With r2SCAN+rVV10, we obtain for V$_{2}$ZnN [P6$_{3}$/mmc, hexagonal] a formation energy of -0.8 eV/atom.